Within DFT (PBEsol), AlSi2TaO8 [I-4m2] is found to have a me* of 1.15 m_e.
Within LAK, GaTaCl8 [P2] (remark: doubtful) is found to have a me* of 4.31 m_e.